Within r²SCAN+rVV10, the reaction O-GeCl3* + NH3 → O-GeCl2(NH2)* + HCl (co-reactant's ligand exchange; following O-H* + GeCl4 → O-GeCl3* + HCl; the grafted Ge is bonded to one O of the surface) on OH-terminated α-cristobalite SiO2(101) with 4.9 OH nm⁻² as single silanols (1.63 nm² cell) is found to have a saddle-point distance R(Ge···N) of the bond formed in the reaction of 1.87 Å, a saddle-point distance R(H···O) of the bond formed in the reaction of 1.18 Å, a saddle-point distance R(H···Cl) of the bond formed in the reaction of 1.59 Å, a saddle-point distance R(N···H) of the bond broken in the reaction of 1.31 Å, a saddle-point distance R(O···H) of the bond broken in the reaction of 1.17 Å and a saddle-point distance R(Ge···Cl) of the bond broken in the reaction of 4.00 Å.